## amorphous indium-gallium oxide (1:2 In:Ga), O atom (bonded to 1 In and 2 Ga; 3.69 Å from the defect) at interstitial H (charge -1; as a hydroxyl; nearest metals Ga at 2.4 Å, Ga at 2.5 Å, Ga at 2.7 Å, Ga at 2.8 Å and In at 3.2 Å)
HSE06 on r2SCAN geometries results
remark: such values missed their lab check; a learned potential made the glass; it may ionize in a larger cell; metals trap two of the electrons, and in HSE06 such forms are almost never as stable as charge +1
¹⁷O QCC (C_Q): 6.00 MHz

## amorphous indium-gallium oxide (1:1 In:Ga), O atom (neighbours Ga at 1.84 Å (which has 4 O), In at 2.11 Å (3 O), In at 2.13 Å (5 O); 1.97 Å from the defect) at an O vacancy with one H 3.4 Å away (charge -1; as H on metal; the missing O was bonded to 3 In and 1 Ga; the metals nearest to the vacant site are In at 1.5 Å, In at 2.0 Å, Ga at 2.2 Å, In at 3.3 Å and Ga at 3.6 Å)
LAK on r2SCAN geometries results
remark: such values missed their lab check; a learned potential made the glass; metals trap two of the electrons, and in HSE06 such forms are almost never as stable as charge +1
¹⁷O QCC (C_Q): 4.54 MHz
EFG tensor asymmetry: 0.17

## amorphous indium-gallium oxide (2:1 In:Ga), O atom (bonded to 3 In at 2.03 to 2.10 Å), defect-free, melt-quenched sample 4
r²SCAN results
remark: such values missed their lab check; a learned potential made the glass
¹⁷O QCC (C_Q): 4.99 MHz
EFG tensor asymmetry: 0.28

## amorphous multicomponent oxide with In, Ga and Zn cations in a mole ratio of 10:1:1, O atom (bonded to 3 In and 1 Ga; 3.46 Å from the defect) at an O vacancy (charge 0; the missing O was bonded to 2 Ga and 1 Zn; nearest metals Ga at 1.5 Å, Ga at 1.7 Å, Zn at 2.1 Å, Ga at 3.2 Å and In at 3.5 Å)
HSE06 on r2SCAN geometries results
remark: such values missed their lab check; a learned potential made the glass; it may ionize in a larger cell
¹⁷O QCC (C_Q): 3.67 MHz

## amorphous multicomponent oxide with In, Ga and Zn cations in a mole ratio of 1:2:1, O atom (bonded to 1 Ga and 2 Zn; 3.97 Å from the defect) at an O vacancy holding one H (charge -1; as H on metal; the missing O was bonded to 1 In, 1 Ga and 1 Zn; nearest metals Ga at 1.6 Å, Zn at 1.7 Å, In at 2.5 Å, Zn at 3.2 Å and Ga at 3.2 Å)
r²SCAN results
remark: such values missed their lab check; a learned potential made the glass; metals trap two of the electrons, and in HSE06 such forms are almost never as stable as charge +1
¹⁷O QCC (C_Q): 5.21 MHz
EFG tensor asymmetry: 0.14

## amorphous indium-zinc oxide (2:1 In:Zn), O atom (bonded to 4 In at 2.08 to 2.25 Å), defect-free, melt-quenched sample 8
r²SCAN results
remark: such values missed their lab check; a learned potential made the glass
¹⁷O QCC (C_Q): -1.73 MHz
EFG tensor asymmetry: 0.37

## Ga2O3 with an amorphous structure, O atom (bonded to 3 Ga; 2.70 Å from the defect) at an O vacancy (charge 0; the missing O was bonded to 3 Ga; nearest metals Ga at 1.4 Å, Ga at 1.7 Å, Ga at 2.3 Å, Ga at 3.0 Å and Ga at 3.6 Å)
HSE06 on r2SCAN geometries results
remark: such values missed their lab check; a learned potential made the glass
¹⁷O QCC (C_Q): 6.88 MHz

## amorphous multicomponent oxide with In, Ga and Zn cations in a mole ratio of 2:3:1, O atom (bonded to 1 In and 2 Ga; 3.60 Å from the defect) at interstitial H (charge +1; as a hydroxyl; nearest metals Ga at 2.4 Å, Ga at 2.5 Å, In at 2.7 Å, Ga at 2.9 Å and Ga at 3.0 Å)
r²SCAN results
remark: such values missed their lab check; a learned potential made the glass
¹⁷O QCC (C_Q): 4.52 MHz
EFG tensor asymmetry: 0.56

## amorphous multicomponent oxide with In, Ga and Zn cations in a mole ratio of 1:1:4, O atom (bonded to 1 Ga and 3 Zn at 1.85 to 2.08 Å), defect-free, melt-quenched sample 6
r²SCAN results
remark: such values missed their lab check; a learned potential made the glass
¹⁷O QCC (C_Q): 2.90 MHz
EFG tensor asymmetry: 0.35

## amorphous gallium-zinc oxide (5:1 Ga:Zn), O atom (bonded to 1 Ga and 2 Zn; 3.96 Å from the defect) at an O vacancy holding one H (charge -1; as H on metal; the missing O was bonded to 3 Ga; nearest metals Ga at 1.6 Å, Ga at 1.7 Å, Ga at 2.1 Å, Ga at 3.2 Å and Ga at 3.6 Å)
HSE06 on r2SCAN geometries results
remark: such values missed their lab check; a learned potential made the glass; metals trap two of the electrons
¹⁷O QCC (C_Q): 5.17 MHz

## amorphous multicomponent oxide with In, Ga and Zn cations in a mole ratio of 2:1:3, O atom (bonded to 2 In and 1 Zn at 1.92 to 2.09 Å), defect-free, melt-quenched sample 3
HSE06 on r2SCAN geometries results
remark: such values missed their lab check; a learned potential made the glass
¹⁷O QCC (C_Q): 5.24 MHz

## amorphous indium-gallium oxide (1:5 In:Ga), O atom (bonded to 1 In and 2 Ga; 2.85 Å from the defect) at an O vacancy holding one H (charge -1; as H on metal; the missing O was bonded to 1 In and 2 Ga; nearest metals In at 1.9 Å, Ga at 2.0 Å, Ga at 2.8 Å, Ga at 3.5 Å and Ga at 3.6 Å)
r²SCAN results
remark: such values missed their lab check; a learned potential made the glass; it may ionize in a larger cell; metals trap two of the electrons, and in HSE06 such forms are almost never as stable as charge +1
¹⁷O QCC (C_Q): 4.71 MHz
EFG tensor asymmetry: 0.17

## amorphous indium-zinc oxide (1:1 In:Zn), O atom (bonded to 3 In and 1 Zn; 3.04 Å from the defect) at interstitial H (charge +1; as a hydroxyl; nearest metals In at 2.6 Å, In at 2.7 Å, In at 2.7 Å, In at 2.8 Å and In at 2.9 Å)
r²SCAN results
remark: such values missed their lab check; a learned potential made the glass
¹⁷O QCC (C_Q): 4.30 MHz
EFG tensor asymmetry: 0.76

## amorphous Ga-Zn oxide (Ga:Zn = 2:1), O atom (bonded to 2 Ga and 1 Zn; 3.94 Å from the defect) at interstitial H (charge -1; as a hydroxyl; nearest metals Zn at 2.3 Å, Ga at 2.4 Å, Ga at 2.5 Å, Zn at 2.6 Å and Ga at 3.3 Å)
LAK on r2SCAN geometries results
remark: such values missed their lab check; a learned potential made the glass; it may ionize in a larger cell; metals trap two of the electrons
¹⁷O QCC (C_Q): 6.13 MHz

## amorphous gallium-zinc oxide (1:1 Ga:Zn), O atom (bonded to 2 Ga and 1 Zn; 2.67 Å from the defect) at an O vacancy (charge +2; the missing O was bonded to 1 Ga and 2 Zn; nearest metals Ga at 2.3 Å, Zn at 2.4 Å, Zn at 2.9 Å, Ga at 2.9 Å and Ga at 3.1 Å)
HSE06 on r2SCAN geometries results
remark: such values missed their lab check; a learned potential made the glass
¹⁷O QCC (C_Q): 7.03 MHz

## amorphous multicomponent oxide with In, Ga and Zn cations in a mole ratio of 1:3:2, O atom (bonded to 1 In, 1 Ga and 1 Zn; 2.73 Å from the defect) at an O vacancy with one H 2.1 Å away (charge -1; as H on metal; the missing O was bonded to 1 In, 1 Ga and 1 Zn; the metals nearest to the vacant site are Zn at 1.5 Å, Ga at 1.6 Å, In at 2.4 Å, Ga at 3.1 Å and Zn at 3.3 Å)
r²SCAN results
remark: such values missed their lab check; a learned potential made the glass; the structure isn't a minimum in HSE06; metals trap two of the electrons, and in HSE06 such forms are almost never as stable as charge +1
¹⁷O QCC (C_Q): 4.00 MHz
EFG tensor asymmetry: 0.68

## amorphous In-Ga-Zn oxide (In:Ga:Zn = 1:1:2), O atom (bonded to 1 In, 1 Ga and 1 Zn; 3.61 Å from the defect) at an O vacancy (charge +2; the missing O was bonded to 4 Zn; nearest metals Zn at 1.9 Å, Zn at 2.2 Å, Zn at 2.4 Å, Zn at 2.7 Å and Zn at 2.9 Å)
r²SCAN results
remark: such values missed their lab check; a learned potential made the glass
¹⁷O QCC (C_Q): 5.85 MHz
EFG tensor asymmetry: 0.45

## amorphous gallium-zinc oxide (1:2 Ga:Zn), O atom (bonded to 2 Ga and 1 Zn at 1.86 to 2.01 Å), defect-free, melt-quenched sample 7
HSE06 on r2SCAN geometries results
remark: such values missed their lab check; a learned potential made the glass
¹⁷O QCC (C_Q): 6.39 MHz

## amorphous indium-zinc oxide (1:2 In:Zn), O atom (bonded to 2 In and 2 Zn at 1.97 to 2.20 Å), defect-free, melt-quenched sample 3
HSE06 on r2SCAN geometries results
remark: such values missed their lab check; a learned potential made the glass
¹⁷O QCC (C_Q): 1.61 MHz

## In2O3 with an amorphous structure, O atom (bonded to 4 In at 2.14 to 2.32 Å), defect-free, melt-quenched sample 7
HSE06 on r2SCAN geometries results
remark: such values missed their lab check; a learned potential made the glass
¹⁷O QCC (C_Q): 2.44 MHz

## amorphous multicomponent oxide with In, Ga and Zn cations in a mole ratio of 5:1:3, O atom (bonded to 3 In; to 4 In without the defect; 3.26 Å from the defect) at interstitial H (charge +1; as a hydroxyl; nearest metals In at 2.5 Å, Ga at 2.5 Å, Zn at 2.9 Å, In at 2.9 Å and In at 3.1 Å)
LAK on r2SCAN geometries results
remark: such values missed their lab check; a learned potential made the glass; includes a lasting rearrangement of the glass
¹⁷O QCC (C_Q): 3.95 MHz

## amorphous multicomponent oxide with In, Ga and Zn cations in a mole ratio of 3:1:1, O atom (bonded to 3 In and 1 Ga; 2.88 Å from the defect) at interstitial H (charge -1; as H on metal; nearest metals Ga at 1.8 Å, In at 1.9 Å, Zn at 3.0 Å, In at 3.4 Å and In at 3.4 Å)
HSE06 on r2SCAN geometries results
remark: such values missed their lab check; a learned potential made the glass; usually not the lowest form at this charge
¹⁷O QCC (C_Q): -1.79 MHz

## amorphous In-Zn oxide (In:Zn = 1:3), O atom (bonded to 2 In and 1 Zn; 2.91 Å from the defect) at an O vacancy with one H 3.2 Å away (charge -1; as H on metal; the missing O was bonded to 4 Zn; the metals nearest to the vacant site are Zn at 1.5 Å, Zn at 1.6 Å, Zn at 2.0 Å, Zn at 2.7 Å and Zn at 3.2 Å)
LAK on r2SCAN geometries results
remark: such values missed their lab check; a learned potential made the glass; it may ionize in a larger cell; metals trap two of the electrons, and in HSE06 such forms are almost never as stable as charge +1
¹⁷O QCC (C_Q): 5.18 MHz

## amorphous multicomponent oxide with In, Ga and Zn cations in a mole ratio of 2:1:1, O atom (bonded to 1 In, 1 Ga and 2 Zn; 3.37 Å from the defect) at an O vacancy holding one H (charge -1; as H on metal; the missing O was bonded to 1 In, 1 Ga and 1 Zn; nearest metals Zn at 1.5 Å, Ga at 1.8 Å, In at 2.0 Å, Ga at 2.7 Å and Zn at 3.5 Å)
r²SCAN results
remark: such values missed their lab check; a learned potential made the glass; the structure isn't a minimum in HSE06; it may ionize in a larger cell; metals trap two of the electrons, and in HSE06 such forms are almost never as stable as charge +1
¹⁷O QCC (C_Q): -2.52 MHz
EFG tensor asymmetry: 0.50

## amorphous indium-zinc oxide (1:5 In:Zn), O atom (bonded to 4 Zn; 2.39 Å from the defect) at interstitial H (charge -1; as H on metal; nearest metals Zn at 1.7 Å, Zn at 1.8 Å, Zn at 2.2 Å, Zn at 2.7 Å and Zn at 2.7 Å)
LAK on r2SCAN geometries results
remark: such values missed their lab check; a learned potential made the glass; usually not the lowest form at this charge
¹⁷O QCC (C_Q): -1.50 MHz

## amorphous In-Ga-Zn oxide (In:Ga:Zn = 1:4:1), O atom (bonded to 1 In and 2 Ga; 2.63 Å from the defect) at an O vacancy holding one H (charge -1; as H on metal; the missing O was bonded to 1 In, 1 Ga and 1 Zn; nearest metals Ga at 1.5 Å, In at 1.8 Å, Zn at 2.3 Å, In at 3.4 Å and Ga at 3.6 Å)
HSE06 on r2SCAN geometries results
remark: such values missed their lab check; a learned potential made the glass; metals trap two of the electrons, and in HSE06 such forms are almost never as stable as charge +1
¹⁷O QCC (C_Q): 4.88 MHz

## amorphous In-Ga oxide (In:Ga = 3:1), O atom (of a hydroxyl; neighbours In at 2.15 Å (which has 3 O), In at 2.20 Å (6 O); H at 1.028 Å; 1.03 Å from the defect) at interstitial H (charge -1; as a hydroxyl; nearest metals In at 2.6 Å, In at 2.6 Å, In at 2.9 Å, In at 3.2 Å and In at 3.5 Å)
LAK on r2SCAN geometries results
remark: such values missed their lab check; a learned potential made the glass; metals trap two of the electrons, and in HSE06 such forms are almost never as stable as charge +1
¹⁷O QCC (C_Q): 6.12 MHz
EFG tensor asymmetry: 0.29

## amorphous gallium-zinc oxide (1:5 Ga:Zn), O atom (bonded to 1 Ga and 3 Zn; 3.49 Å from the defect) at an O vacancy (charge 0; the missing O was bonded to 1 Ga and 2 Zn; nearest metals Zn at 1.6 Å, Zn at 1.6 Å, Ga at 2.4 Å, Zn at 2.7 Å and Zn at 2.8 Å)
HSE06 on r2SCAN geometries results
remark: such values missed their lab check; a learned potential made the glass; the sign means little, as η is near 1
¹⁷O QCC (C_Q): 3.38 MHz

## amorphous multicomponent oxide with In, Ga and Zn cations in a mole ratio of 5:1:6, O atom (bonded to 1 In, 1 Ga and 1 Zn; 2.89 Å from the defect) (the higher in coupling of 2 such) at an O vacancy (charge 0; the missing O was bonded to 4 Zn; nearest metals Zn at 1.6 Å, Zn at 1.6 Å, Zn at 1.7 Å, Zn at 2.1 Å and Ga at 3.5 Å)
HSE06 on r2SCAN geometries results
remark: such values missed their lab check; a learned potential made the glass
¹⁷O QCC (C_Q): 5.30 MHz

## a-InGaZnO4 (cooling rate 3 K/ps), O atom (bonded to 2 In, 1 Ga and 1 Zn; 2.91 Å from the defect) at an O vacancy with one H 2.2 Å away (charge -1; as H on metal; the missing O was bonded to 2 Ga and 1 Zn; the metals nearest to the vacant site are Ga at 1.6 Å, Ga at 1.6 Å, Zn at 2.1 Å, Ga at 3.2 Å and Zn at 3.4 Å)
HSE06 on r2SCAN geometries results
remark: such values missed their lab check; a learned potential made the glass; metals trap two of the electrons, and in HSE06 such forms are almost never as stable as charge +1; the sign means little, as η is near 1
¹⁷O QCC (C_Q): 2.48 MHz

## amorphous indium-zinc oxide (5:1 In:Zn), O atom (bonded to 3 In at 2.08 to 2.10 Å) (the higher in coupling of 2 such), defect-free, melt-quenched sample 3
r²SCAN results
remark: such values missed their lab check; a learned potential made the glass; the sign means little, as η is near 1
¹⁷O QCC (C_Q): 2.75 MHz
EFG tensor asymmetry: 0.93

## amorphous In-Ga-Zn oxide (In:Ga:Zn = 4:1:1), O atom (bonded to 4 In; 2.71 Å from the defect) at two interstitial H from a split H2 (charge 0; as one H on metal and a hydroxyl; the metals nearest to either H are In at 1.8 Å, In at 2.6 Å, In at 2.6 Å, In at 2.6 Å and In at 2.7 Å)
HSE06 on r2SCAN geometries results
remark: such values missed their lab check; a learned potential made the glass
¹⁷O QCC (C_Q): 1.84 MHz